DFT results

Calculations on In$_{Sn}$ in Ti$_2$NbSn (No. 225) (on 1 of 8 sublattice sites) with r2SCAN+D3(BJ) yield a ΔE$_{sub}$ of 0.6 eV.
Calculations on a neutral H interstitial in VMn2Al5 (I4/mmm) (32-atom cell, from the pure elements) with DFT-PBEsol yield a formation energy of 0.3 eV.